Compound	Symmetry	System	Theory	Remark	Result
Pt	Fm-3m	free-standing 0.93 nm diameter [111] nanowire, 31 atoms per repeat	DFT (PBEsol)	-	share of the bulk's bonds lost in the ideal cut (bonds of up to 3.32 Å) 29 %; share of undercoordinated atoms in the ideal cut 77 %
the gas-phase reaction BF3 + NH3 → BF2(NH2) + HF	-	-	CCSD(T)//PBE0-D3(BJ)	not checked against measurements	reaction enthalpy at 298 K 24.2 kJ/mol
reaction Ti(CH3CH(CH3)O)4(g) + 3 Al(CH3CH(CH2)CH3)3(g) → Al3Ti(s) + 9 CH3C(CH2)CH3(g) + 4 CH3C(CH3)O(g) + 13/2 H2(g)	-	-	rev-vdW-DF2	this method missed its lab check, putting depositions too far uphill	electronic reaction energy 11.85 eV; reaction free energy with each gas at 1 bar (200 °C) -1.18 eV; reaction free energy with each gas at 1 bar (300 °C) -3.48 eV; reaction free energy with each gas at 1 bar (400 °C) -5.78 eV
the gas-phase dissociative ionization e⁻ + SnCl(OH) → SnCl⁺ + OH + 2 e⁻	-	-	B2GP-PLYP-D3(BJ)//ωB97X-D3(BJ)	not checked against measurements	thermochemical threshold energy at 0 K 11.13 eV
amorphous HfO2 with 6.7 F per nm²	-	reaction Hf(acac)2* + F* + Sn(acac)2(g) → Hf(acac)3* + SnF(acac)(g) at a top Hf atom (originally bonded to 5 F and 1 O), 1.19 nm² cell	r²SCAN+rVV10	not checked against measurements; a state may be metastable; crowded by its periodic images; one patch of a glass that a learned potential made; the surface is metastable, as it has a lower form	reaction energy of the ligand's uptake -0.30 eV
amorphous gallium-zinc oxide (1:2 Ga:Zn)	-	H atom (neighbours Ga at 1.62 Å (which has 4 O), Zn at 1.69 Å (2 O); nearest O at 2.42 and 2.52 Å) at an O vacancy holding two H (charge 0; as two H on metals; the missing O was bonded to 1 Ga and 3 Zn; nearest metals Zn at 1.6 Å, Ga at 1.9 Å, Zn at 1.9 Å, Zn at 3.0 Å and Zn at 3.2 Å)	HSE06 on r²SCAN geometries	such values missed their lab check, which had only other elements; a learned potential made the glass	quadrupole coupling C_Q of ²H 0.103 MHz; field-gradient asymmetry η 0.10
InGaZnO4 (amorphous, low density, 4.75 g/cm³)	-	Zn atom (with a share of the trapped electrons; neighbours O at 2.00, 2.00 and 2.40 Å; nearest metal In at 2.61 Å; 3.88 Å from the defect) at interstitial H (charge -1; as a hydroxyl; nearest metals Zn at 2.3 Å, Ga at 2.3 Å, In at 2.6 Å, In at 2.8 Å and In at 2.8 Å)	HSE06 on r²SCAN geometries	such values missed their lab check; a learned potential made the glass; it may ionize in a larger cell; metals trap two of the electrons, and in HSE06 such forms are almost never as stable as charge +1; includes a lasting rearrangement of the glass	quadrupole coupling C_Q of ⁶⁷Zn 30.2 MHz; field-gradient asymmetry η 0.50
tetragonal As2 Rh2 Sr1	No. 139	crystal structure from r2SCAN	r²SCAN + Boltzmann transport with a constant mean free path	this method missed its lab check; the mean Hall coefficient's sign depends on the scattering that is assumed; the bands' parts of the mean Hall coefficient nearly cancel, so unequal scattering could change even its sign	ordinary weak-field Hall coefficient at 295 K (negative if electron-like) (field along a) 0.336 ×10⁻¹⁰ m³/C; ordinary weak-field Hall coefficient at 295 K (negative if electron-like) (field along c) -1.63 ×10⁻¹⁰ m³/C; ordinary weak-field Hall coefficient at 295 K (negative if electron-like) (averaged over directions) -0.318 ×10⁻¹⁰ m³/C